{"compound": "Pd5Li2Sb", "space_group": "I4/mmm", "method": "GGA-PBEsol", "elastic constant C33 [GPa]": 139.1, "elastic constant C44 [GPa]": 68.37, "Hill-averaged Poisson ratio": 0.356, "isotropic aggregate V_P [km/s]": 4.156, "speed of sound (shear waves, polycrystal) [km/s]": 1.962, "θ_D from elastic constants [K]": 271.2}
{"compound": "La2PdPtGa4Al8", "space_group": "I4/mmm, tetragonal", "method": "r²SCAN", "elastic constant C33 [GPa]": 165.5, "elastic constant C44 [GPa]": 60.52, "Hill-averaged Poisson ratio": 0.264, "isotropic aggregate V_P [km/s]": 5.395, "speed of sound (shear waves, polycrystal) [km/s]": 3.054, "θ_D from elastic constants [K]": 379.8}
{"compound": "Rb2NaAuH6", "space_group": "I4/mmm", "method": "r²SCAN", "elastic constant C33 [GPa]": 20.09, "elastic constant C44 [GPa]": 9.16, "Hill-averaged Poisson ratio": 0.213, "isotropic aggregate V_P [km/s]": 2.704, "speed of sound (shear waves, polycrystal) [km/s]": 1.633, "θ_D from elastic constants [K]": 207.4}
{"compound": "ScRhGeAl4", "space_group": "P4/mmm", "method": "HSE", "elastic constant C33 [GPa]": 202.7, "elastic constant C44 [GPa]": 44.61, "Hill-averaged Poisson ratio": 0.289, "isotropic aggregate V_P [km/s]": 6.179, "speed of sound (shear waves, polycrystal) [km/s]": 3.364, "θ_D from elastic constants [K]": 436.4}
{"compound": "Zr2CoNiSb2", "space_group": "P-4m2, tetragonal", "system": "in the unit cell of Zr2CoNiBi2", "method": "r²SCAN", "elastic constant C33 [GPa]": 207.7, "elastic constant C44 [GPa]": 55.60, "Hill-averaged Poisson ratio": 0.249, "isotropic aggregate V_P [km/s]": 5.019, "speed of sound (shear waves, polycrystal) [km/s]": 2.899, "θ_D from elastic constants [K]": 353.2}
{"compound": "RaPtCl6", "space_group": "R-3m, rhombohedral", "method": "BEEF-vdW", "elastic constant C33 [GPa]": 57.98, "elastic constant C44 [GPa]": 11.71, "Hill-averaged Poisson ratio": 0.302, "isotropic aggregate V_P [km/s]": 2.442, "speed of sound (shear waves, polycrystal) [km/s]": 1.300, "θ_D from elastic constants [K]": 140.6}
{"compound": "InGa2Al3As6", "space_group": "P3m1, trigonal", "system": "in the unit cell of InGa2Al3P6", "method": "r²SCAN", "elastic constant C33 [GPa]": 210.1, "elastic constant C44 [GPa]": 30.52, "Hill-averaged Poisson ratio": 0.339, "isotropic aggregate V_P [km/s]": 5.699, "speed of sound (shear waves, polycrystal) [km/s]": 2.812, "θ_D from elastic constants [K]": 339.4}
{"compound": "Ba2CdSe2F2", "space_group": "P-4m2, tetragonal", "method": "GGA-PBEsol", "elastic constant C33 [GPa]": 61.24, "elastic constant C44 [GPa]": 31.41, "Hill-averaged Poisson ratio": 0.287, "isotropic aggregate V_P [km/s]": 3.817, "speed of sound (shear waves, polycrystal) [km/s]": 2.086, "θ_D from elastic constants [K]": 239.3}
{"compound": "AgCuCdSiSe4", "space_group": "I-4, tetragonal", "method": "r²SCAN", "elastic constant C33 [GPa]": 72.25, "elastic constant C44 [GPa]": 26.70, "Hill-averaged Poisson ratio": 0.353, "isotropic aggregate V_P [km/s]": 4.016, "speed of sound (shear waves, polycrystal) [km/s]": 1.914, "θ_D from elastic constants [K]": 222.3}
{"compound": "Ca2MgGeN", "space_group": "P4/mmm, tetragonal", "method": "SOGGA", "remark": "doubtful", "elastic constant C33 [GPa]": 139.2}
{"compound": "SrTl2Se2O8", "space_group": "R-3m, rhombohedral", "method": "GGA-PBEsol", "elastic constant C33 [GPa]": 52.02, "elastic constant C44 [GPa]": 11.34, "Hill-averaged Poisson ratio": 0.413, "isotropic aggregate V_P [km/s]": 2.683, "speed of sound (shear waves, polycrystal) [km/s]": 1.032, "θ_D from elastic constants [K]": 138.0}
{"compound": "Co2AgSi4", "space_group": "R-3m, rhombohedral", "method": "GGA-PBEsol", "elastic constant C33 [GPa]": 313.8, "elastic constant C44 [GPa]": 29.81, "Hill-averaged Poisson ratio": 0.336, "isotropic aggregate V_P [km/s]": 5.965, "speed of sound (shear waves, polycrystal) [km/s]": 2.968, "θ_D from elastic constants [K]": 412.7}